formula & method & remark & segregation energy from the same defect in bulk WSi2 (negative if bound) [eV] \\
\hline
diffusion of the interstitial H along the (112)[1-10] symmetric tilt grain boundary in C11b WSi2 & RPBE & not checked against measurements & -1.05 \\